Relaxed structures from a DFT study of Ni on Ga's site at the Ga core of the 30° Shockley partial in GaAs (F-43m)

They can include metastable forms and reference structures, such as a clean host or a free molecule. Learned potentials proposed many of the starting structures, and made any amorphous part.

The defect in the dipole's cell (As288Ga287Ni, charge -2, net moment 1 μB), relaxed in r2SCAN:
576
Lattice="21.4436 -19.6645 0.9696 20.3312 19.6645 -0.8532 0 0 16.0337" pbc="T T T"
As 12.492 9.409 -0.362
Ga 28.733 10.215 -0.281
As 17.195 6.131 -0.184
Ga 26.47 6.927 -0.193
As 19.49 9.393 -0.161
As 26.432 9.382 -0.202
Ga 14.828 10.218 -0.234
Ga 21.809 10.205 -0.153
As 14.853 12.678 -0.207
As 21.916 2.851 -0.069
Ga 17.259 3.678 -0.12
Ga 24.225 3.666 -0.09
As 24.157 6.12 -0.144
Ga 19.517 6.939 -0.148
As 21.808 12.661 -0.119
Ga 17.185 13.489 -0.131
Ga 24.12 13.477 -0.145
As 24.14 15.932 -0.07
Ga 15.212 0.407 0.042
Ga 22.034 0.398 0.045
As 17.245 15.944 -0.047
Ga 19.576 16.777 -0.017
As 12.965 -0.462 0.11
Ga 26.865 -2.839 0.238
Ga 12.988 -2.924 0.277
As 29.293 -6.929 0.401
As 31.639 -3.574 0.393
Ga 10.735 -6.312 0.468
Ga 31.621 -6.054 0.494
As 10.758 -3.902 0.473
As 8.396 -7.014 0.601
Ga 6.107 -2.903 0.73
Ga 33.993 -2.788 0.857
As 6.141 -0.429 0.89
Ga 3.901 0.44 0.977
As 41.202 -0.424 1.104
Ga 38.918 0.413 1.157
As 4.219 2.885 1.207
As 34.143 -0.345 1.263
Ga 6.585 3.682 1.279
As 6.636 6.144 1.373
Ga 34.405 3.732 1.479
As 34.511 6.177 1.527
As 32.081 3.038 1.588
Ga 8.981 6.934 1.554
Ga 29.929 6.964 1.636
Ga 11.327 10.26 1.616
As 11.428 2.808 1.676
As 13.689 6.13 1.719
As 29.892 9.413 1.696
As 9.585 -0.627 1.774
Ga 13.744 3.671 1.794
As 27.625 6.128 1.805
Ga 16.017 6.945 1.805
As 16.001 9.403 1.784
As 22.966 9.388 1.847
Ga 18.328 10.213 1.84
Ga 25.279 10.2 1.809
As 25.268 12.652 1.841
As 18.435 2.856 1.908
As 25.367 2.855 1.93
Ga 20.747 3.67 1.922
Ga 27.666 3.666 1.857
As 20.682 6.123 1.865
Ga 22.998 6.933 1.858
As 18.34 12.669 1.875
Ga 20.662 13.487 1.896
As 30.045 -0.395 1.959
Ga 11.774 0.388 2.047
Ga 25.519 0.406 2.013
As 20.708 15.942 1.978
Ga 23.025 16.774 1.962
As 16.297 -0.42 2.092
As 23.219 -0.42 2.052
Ga 18.587 0.406 2.059
As 18.72 -16.788 2.2
Ga 21.031 -15.957 2.174
As 21.101 -13.502 2.249
As 21.042 -3.687 2.19
Ga 16.412 -2.874 2.208
Ga 23.354 -2.87 2.192
Ga 16.478 -12.68 2.306
Ga 23.421 -12.683 2.263
As 16.496 -10.228 2.333
As 23.447 -10.226 2.289
Ga 18.803 -9.411 2.289
Ga 25.772 -9.41 2.335
As 18.787 -6.958 2.272
As 25.766 -6.953 2.307
Ga 14.158 -6.169 2.342
Ga 21.097 -6.14 2.256
As 14.124 -3.715 2.292
As 28.053 -3.67 2.285
Ga 30.373 -2.802 2.321
Ga 28.092 -6.125 2.378
Ga 9.566 -3.017 2.409
Ga 32.156 0.724 2.355
As 30.447 -10.253 2.481
Ga 11.876 -9.463 2.455
As 11.87 -7.022 2.484
As 32.791 -6.928 2.534
Ga 7.243 -6.201 2.622
As 7.256 -3.757 2.679
Ga 35.133 -6.142 2.754
As 35.186 -3.685 2.837
Ga 7.5 0.401 2.781
Ga 37.542 -2.885 2.936
As 2.814 -0.424 2.976
Ga 0.536 0.42 3.033
As 37.776 -0.432 3.144
Ga 35.491 0.374 3.228
As 7.803 2.823 3.27
As 35.586 2.86 3.429
Ga 10.178 3.591 3.608
As 10.163 6.078 3.587
Ga 33.367 6.98 3.552
As 12.494 9.41 3.647
Ga 31.092 3.84 3.663
As 31.039 6.259 3.679
Ga 12.493 6.935 3.697
Ga 28.743 10.218 3.718
As 14.933 2.854 3.84
As 17.192 6.128 3.826
Ga 26.47 6.946 3.804
As 19.493 9.394 3.847
As 26.434 9.399 3.806
Ga 14.827 10.224 3.776
As 14.847 12.687 3.803
As 21.909 2.853 3.943
As 28.835 2.871 3.86
Ga 17.254 3.672 3.893
Ga 24.211 3.67 3.923
As 24.16 6.125 3.864
Ga 19.515 6.939 3.861
Ga 21.812 10.209 3.855
As 21.82 12.666 3.888
Ga 17.18 13.491 3.882
Ga 24.136 13.488 3.862
As 24.182 15.945 3.932
Ga 22.057 0.402 4.046
Ga 28.913 0.396 3.982
As 17.235 15.946 3.971
Ga 19.565 16.776 3.997
As 12.789 -0.44 4.134
As 19.762 -0.417 4.065
As 26.628 -0.417 4.062
Ga 15.088 0.405 4.063
As 22.18 -16.782 4.169
Ga 17.553 -15.967 4.216
Ga 24.512 -15.954 4.187
As 17.574 -3.691 4.216
As 24.53 -3.69 4.221
Ga 19.874 -2.869 4.184
As 17.631 -13.508 4.292
As 24.582 -13.497 4.268
Ga 19.94 -12.688 4.262
Ga 26.917 -12.687 4.337
As 19.961 -10.23 4.29
Ga 15.341 -9.416 4.348
Ga 22.277 -9.412 4.29
As 15.324 -6.966 4.339
As 22.264 -6.957 4.27
Ga 17.625 -6.144 4.277
Ga 24.583 -6.142 4.296
Ga 12.945 -2.893 4.282
Ga 26.848 -2.859 4.254
As 13.044 -10.245 4.438
As 26.949 -10.223 4.352
As 29.297 -6.93 4.408
As 31.657 -3.579 4.4
Ga 29.284 -9.403 4.46
Ga 10.688 -6.163 4.474
Ga 31.628 -6.059 4.5
As 10.655 -3.7 4.478
As 8.392 -6.997 4.609
Ga 6.171 -2.897 4.732
Ga 34.037 -2.84 4.85
As 6.381 -0.433 4.831
Ga 32.249 0.666 4.846
Ga 4.072 0.413 4.936
As 41.152 -0.423 5.132
Ga 38.863 0.414 5.197
As 4.25 2.872 5.202
As 34.37 -0.428 5.26
Ga 6.605 3.666 5.274
As 6.648 6.134 5.369
Ga 34.503 3.749 5.468
As 34.529 6.19 5.537
As 32.22 2.985 5.632
Ga 8.988 6.928 5.558
Ga 11.327 10.259 5.624
As 11.399 2.802 5.693
As 13.682 6.122 5.731
Ga 29.907 7.005 5.711
As 29.889 9.443 5.721
Ga 13.726 3.657 5.81
Ga 27.672 3.682 5.845
As 27.617 6.14 5.808
Ga 16.012 6.941 5.814
As 16 9.4 5.79
Ga 18.328 10.21 5.847
Ga 25.276 10.201 5.821
As 18.433 2.857 5.92
As 25.373 2.858 5.932
Ga 20.744 3.67 5.936
As 20.682 6.123 5.874
Ga 22.997 6.935 5.866
As 22.964 9.388 5.857
As 18.346 12.666 5.879
As 25.265 12.651 5.855
Ga 20.668 13.488 5.9
As 30.243 -0.343 5.951
Ga 18.584 0.406 6.045
As 20.724 15.943 5.976
Ga 23.044 16.781 5.958
As 16.293 -0.418 6.064
As 23.191 -0.421 6.078
Ga 11.597 0.374 6.128
Ga 25.482 0.405 6.052
As 18.707 -16.787 6.204
Ga 21.026 -15.959 6.181
As 21.037 -3.687 6.204
Ga 16.399 -2.871 6.206
Ga 23.348 -2.871 6.205
As 21.099 -13.502 6.258
Ga 16.496 -12.67 6.313
Ga 23.42 -12.679 6.272
As 16.5 -10.219 6.345
As 23.449 -10.222 6.297
Ga 18.806 -9.406 6.3
Ga 25.775 -9.406 6.344
As 18.784 -6.953 6.286
As 25.775 -6.946 6.314
Ga 14.154 -6.155 6.343
Ga 21.095 -6.139 6.268
As 14.108 -3.703 6.284
As 28.075 -3.655 6.289
Ga 30.401 -2.773 6.319
Ga 11.875 -9.44 6.444
As 11.861 -6.999 6.446
Ga 28.103 -6.115 6.384
As 30.45 -10.258 6.489
As 32.789 -6.93 6.546
Ga 7.238 -6.199 6.639
Ga 9.534 -2.969 6.565
As 7.24 -3.762 6.719
Ga 35.13 -6.144 6.775
As 35.175 -3.687 6.873
As 2.878 -0.417 6.925
Ga 7.408 0.408 6.936
Ga 37.527 -2.877 6.956
As 9.575 -0.602 7.033
Ga 0.589 0.417 6.996
As 37.705 -0.419 7.195
Ga 35.408 0.443 7.317
As 7.766 2.84 7.297
As 35.602 2.9 7.459
Ga 10.153 3.588 7.624
As 10.157 6.076 7.601
Ga 33.37 6.987 7.565
Ga 31.088 3.728 7.671
As 31.067 6.181 7.683
Ga 12.487 6.934 7.706
As 12.494 9.409 7.656
Ga 28.728 10.232 7.738
As 14.939 2.848 7.849
As 17.194 6.132 7.835
Ga 26.465 6.936 7.823
As 26.43 9.39 7.816
Ga 14.829 10.218 7.784
As 14.856 12.678 7.81
Ga 29.002 0.445 7.918
As 28.814 2.889 7.858
Ga 17.25 3.677 7.901
Ga 24.222 3.67 7.934
As 24.155 6.123 7.874
Ga 19.515 6.94 7.871
As 19.491 9.395 7.857
Ga 21.81 10.209 7.865
As 21.813 12.665 7.899
Ga 17.189 13.488 7.885
Ga 24.126 13.486 7.873
As 24.158 15.941 7.947
As 26.699 -0.406 8.038
As 21.914 2.852 7.953
As 17.254 15.943 7.968
Ga 19.586 16.776 7.998
As 12.897 -0.435 8.115
As 19.725 -0.416 8.081
Ga 15.158 0.398 8.066
Ga 22.026 0.4 8.066
As 22.197 -16.785 8.164
Ga 17.578 -15.962 8.235
Ga 24.528 -15.96 8.183
As 17.555 -3.685 8.224
As 24.541 -3.682 8.226
Ga 19.86 -2.867 8.193
As 17.637 -13.503 8.304
As 24.589 -13.502 8.269
Ga 19.946 -12.685 8.272
Ga 26.925 -12.697 8.337
As 19.967 -10.227 8.299
Ga 22.282 -9.409 8.298
As 15.308 -6.959 8.348
As 22.27 -6.953 8.277
Ga 17.613 -6.138 8.287
Ga 24.59 -6.137 8.302
Ga 12.95 -2.891 8.293
Ga 26.861 -2.852 8.255
As 13.027 -10.226 8.446
As 26.951 -10.23 8.358
Ga 15.333 -9.412 8.358
As 29.294 -6.933 8.418
As 31.643 -3.581 8.412
Ga 29.284 -9.407 8.466
Ga 10.726 -6.257 8.491
Ga 31.623 -6.06 8.511
As 10.716 -3.848 8.495
As 8.396 -6.999 8.621
Ga 6.128 -2.875 8.751
Ga 34.002 -2.805 8.872
As 6.213 -0.409 8.919
Ga 3.958 0.424 8.983
As 41.224 -0.426 9.114
Ga 38.936 0.41 9.169
As 4.225 2.878 9.221
As 34.167 -0.367 9.279
Ga 6.587 3.676 9.291
As 6.639 6.14 9.387
Ga 34.493 3.74 9.502
As 34.526 6.184 9.549
Ga 8.984 6.929 9.568
Ga 11.327 10.259 9.633
As 11.413 2.797 9.699
As 32.197 2.99 9.674
As 13.685 6.126 9.737
Ga 29.917 6.99 9.705
As 29.893 9.432 9.717
Ga 13.726 3.664 9.811
As 27.626 6.133 9.82
Ga 16.012 6.943 9.823
As 16 9.402 9.802
Ga 25.276 10.2 9.831
As 18.432 2.856 9.928
As 25.391 2.858 9.942
Ga 20.746 3.668 9.945
Ga 27.696 3.676 9.899
As 20.681 6.122 9.884
Ga 22.997 6.933 9.88
As 22.964 9.387 9.866
Ga 18.326 10.213 9.858
As 18.341 12.67 9.893
As 25.266 12.651 9.86
Ga 20.663 13.488 9.913
As 9.514 -0.61 9.959
As 30.04 -0.403 9.978
Ga 25.527 0.406 10.036
As 20.714 15.944 9.996
Ga 23.033 16.778 9.977
As 16.267 -0.416 10.117
As 23.223 -0.418 10.068
Ga 11.696 0.367 10.094
Ga 18.564 0.405 10.08
As 18.743 -16.791 10.207
Ga 21.05 -15.96 10.183
As 21.042 -3.685 10.204
Ga 16.394 -2.868 10.227
Ga 23.355 -2.868 10.209
As 21.107 -13.504 10.265
Ga 16.494 -12.674 10.324
Ga 23.426 -12.685 10.277
As 16.5 -10.222 10.348
As 23.449 -10.227 10.305
Ga 18.807 -9.407 10.305
Ga 25.774 -9.412 10.349
As 18.787 -6.954 10.287
As 25.767 -6.955 10.323
Ga 21.098 -6.138 10.272
As 14.101 -3.697 10.306
As 28.052 -3.674 10.302
Ga 30.374 -2.811 10.339
Ga 14.149 -6.15 10.363
Ga 28.092 -6.129 10.394
Ga 32.175 0.651 10.381
As 30.449 -10.256 10.499
Ga 11.876 -9.44 10.481
As 11.858 -6.997 10.506
Ga 9.547 -2.963 10.478
As 32.791 -6.928 10.553
Ga 7.239 -6.198 10.645
As 7.251 -3.759 10.707
Ga 35.135 -6.146 10.773
As 35.191 -3.69 10.856
Ga 7.527 0.398 10.909
Ga 37.549 -2.891 10.951
As 2.841 -0.421 10.988
Ga 0.556 0.418 11.046
As 37.796 -0.44 11.156
Ga 35.514 0.366 11.243
As 7.78 2.838 11.303
As 35.645 2.849 11.439
Ga 10.155 3.586 11.62
As 10.161 6.075 11.609
Ga 33.377 6.979 11.581
Ga 31.13 3.831 11.717
As 31.052 6.25 11.71
Ga 12.488 6.932 11.714
As 12.493 9.409 11.666
As 17.188 6.124 11.843
Ga 26.476 6.94 11.836
As 26.435 9.393 11.823
Ga 14.825 10.223 11.794
Ga 28.745 10.209 11.751
As 14.846 12.686 11.823
As 14.923 2.847 11.857
As 28.865 2.874 11.89
Ga 17.246 3.668 11.911
Ga 24.236 3.668 11.946
As 24.165 6.122 11.881
Ga 19.511 6.936 11.879
As 19.49 9.392 11.864
Ga 21.81 10.208 11.874
As 21.817 12.665 11.906
Ga 17.18 13.49 11.9
Ga 24.132 13.485 11.881
Ga 28.929 0.398 12.014
As 21.926 2.854 11.958
As 17.234 15.945 11.991
As 24.175 15.944 11.955
Ga 19.563 16.777 12.012
As 19.765 -0.417 12.075
As 26.64 -0.413 12.082
Ga 15.061 0.398 12.103
Ga 22.061 0.403 12.061
As 22.184 -16.783 12.187
Ga 17.594 -15.967 12.227
Ga 24.515 -15.956 12.2
As 17.574 -3.691 12.226
As 24.533 -3.688 12.236
Ga 19.874 -2.869 12.198
As 12.749 -0.439 12.195
As 17.639 -13.507 12.311
As 24.584 -13.498 12.285
Ga 19.946 -12.686 12.277
Ga 26.918 -12.686 12.349
As 19.965 -10.228 12.306
Ga 22.28 -9.41 12.305
As 15.325 -6.965 12.349
As 22.266 -6.955 12.285
Ga 17.627 -6.143 12.292
Ga 24.586 -6.141 12.311
Ga 12.936 -2.888 12.313
Ga 26.852 -2.856 12.272
As 26.95 -10.222 12.368
Ga 15.344 -9.415 12.364
As 29.298 -6.928 12.425
As 31.656 -3.572 12.42
As 13.048 -10.246 12.452
Ga 29.284 -9.402 12.475
Ga 10.683 -6.161 12.515
Ga 31.627 -6.053 12.518
As 10.645 -3.697 12.53
As 8.39 -7.006 12.63
Ga 6.162 -2.904 12.752
Ga 34.04 -2.833 12.865
As 6.346 -0.437 12.899
Ga 32.277 0.697 12.86
Ga 4.049 0.417 12.982
As 41.155 -0.423 13.143
Ga 38.866 0.415 13.214
As 4.24 2.877 13.226
As 34.383 -0.425 13.274
Ga 6.591 3.685 13.291
Ga 34.513 3.732 13.446
As 6.641 6.146 13.391
As 34.53 6.176 13.56
Ga 8.985 6.933 13.573
Ga 11.326 10.262 13.641
As 11.378 2.781 13.721
As 32.252 2.991 13.677
As 13.674 6.111 13.748
As 29.896 9.414 13.743
Ga 13.716 3.643 13.825
As 27.629 6.131 13.829
Ga 16.006 6.934 13.83
Ga 29.936 6.965 13.781
As 15.996 9.394 13.808
Ga 25.276 10.193 13.839
As 18.439 2.855 13.931
Ga 20.75 3.668 13.948
Ga 27.723 3.673 13.916
As 20.684 6.122 13.889
Ga 22.999 6.931 13.883
As 22.963 9.384 13.873
Ga 18.324 10.206 13.865
As 25.26 12.644 13.872
As 18.342 12.663 13.898
Ga 20.663 13.485 13.918
As 30.265 -0.317 13.981
As 25.403 2.859 13.955
As 20.713 15.941 13.995
Ga 23.029 16.779 13.976
As 16.313 -0.425 14.074
As 23.2 -0.42 14.091
Ga 18.599 0.405 14.058
Ga 25.492 0.408 14.074
As 18.711 -16.786 14.232
Ga 21.027 -15.958 14.202
As 21.041 -3.687 14.217
Ga 16.411 -2.878 14.223
Ga 23.352 -2.869 14.22
As 21.099 -13.501 14.276
Ga 16.49 -12.674 14.33
Ga 23.42 -12.678 14.287
As 23.449 -10.22 14.314
Ga 18.807 -9.408 14.316
As 18.787 -6.955 14.299
As 25.776 -6.943 14.331
Ga 21.097 -6.139 14.283
As 14.123 -3.717 14.294
As 28.078 -3.647 14.307
Ga 30.4 -2.75 14.336
Ga 11.616 0.37 14.253
As 16.502 -10.223 14.359
Ga 25.776 -9.403 14.36
Ga 14.162 -6.17 14.36
Ga 28.105 -6.109 14.401
As 30.449 -10.254 14.507
Ga 11.878 -9.463 14.466
As 11.872 -7.025 14.46
As 32.787 -6.926 14.563
Ga 9.529 -3.015 14.635
Ga 7.234 -6.217 14.656
As 7.227 -3.777 14.74
Ga 35.128 -6.138 14.793
As 35.17 -3.681 14.893
Ga 37.522 -2.873 14.973
As 2.844 -0.418 14.954
Ga 0.563 0.421 15.02
Ga 7.338 0.426 14.99
As 37.699 -0.414 15.211
As 9.512 -0.621 15.26
Ga 35.404 0.457 15.338
As 7.754 2.85 15.314
As 35.578 2.911 15.479
Ga 10.148 3.598 15.643
Ni 31.095 3.662 15.604
As 10.152 6.082 15.619
Ga 33.314 6.943 15.58
As 31.06 6.021 15.714
Ga 12.486 6.933 15.722
Ga 29.012 0.509 15.941
As 14.947 2.849 15.863
As 28.904 2.951 15.933
As 19.737 -0.419 16.093
As 26.714 -0.392 16.058
As 22.186 -16.782 16.19
Ga 24.516 -15.954 16.203
As 17.566 -3.694 16.239
As 24.545 -3.678 16.243
Ga 19.867 -2.871 16.208
Ga 17.557 -15.962 16.257
As 17.632 -13.504 16.322
As 24.584 -13.497 16.288
Ga 19.941 -12.685 16.289
As 19.966 -10.227 16.316
Ga 22.281 -9.408 16.315
As 22.271 -6.952 16.294
Ga 17.617 -6.148 16.303
Ga 24.592 -6.133 16.318
Ga 26.919 -12.69 16.358
As 26.949 -10.225 16.377
Ga 15.326 -9.432 16.373
As 15.314 -6.976 16.362
As 13.024 -10.261 16.46
Ga 29.282 -9.402 16.483
